Calculated properties

BaCoAl4Si2 in P4/mmm
functional: r2SCAN
formation energy: -0.34 eV per atom

Ba2AuBi in Fm-3m
functional: r²SCAN+rVV10
density: 7.97 g/cm³
energy above competing phases: 24 meV/atom
cohesive energy: 3.73 eV/atom

BaSr2F6 in I4/mmm
functional: PBE0
theoretical band gap: 9.42 eV

Be3(SO4)2Cl2 in Fdd2
functional: HSE06
theoretical band gap: 7.95 eV

K3AuSe2 in R-3c
functional: HSE06
net magnetic moment: 0.00 μB per atom

Y2InGa2 in P4/mbm, element: H
functional: r2SCAN
mean binding energy of the H that fills it: 0.16 eV

CsCr5Te8 in C2/m
functional: r2SCAN
net magnetic moment: 1.07 μB per atom

Li4CaO3 in R-3m
functional: r2SCAN
density: 2.53 g/cm³
energy above competing phases: 18 meV/atom
cohesive energy: 4.39 eV/atom

GdScS3 in Pnma
functional: r²SCAN+rVV10
bulk modulus: 83 GPa

Na6Si2O7 in C2
functional: HSE06
theoretical least direct gap: 4.59 eV

EuMoN2 in R-3m
functional: PBE
bulk modulus: 210 GPa

Sc(OH)2Br in C2/c
functional: r²SCAN+rVV10
density: 3.00 g/cm³
cohesive energy: 4.73 eV/atom

UIrPN in R-3m
functional: r2SCAN
formation energy: -1.21 eV per atom

tetragonal Ta5Si3
functional: r2SCAN
formation energy: -0.67 eV per atom
expt.: formation enthalpy -76 kcal/mol (298 K)

MnCrWO6 in P42nm
functional: r²SCAN+U
spin polarisation of a current along its best direction: 0.0 %
largest altermagnetic splitting: 0.00 eV
mean altermagnetic splitting: 0.000 eV
lead of the best altermagnetic order over the best other: -6.9 meV per magnetic atom

CsScSe2 in P63/mmc
functional: r²SCAN+rVV10
net magnetic moment: 0.00 μB per atom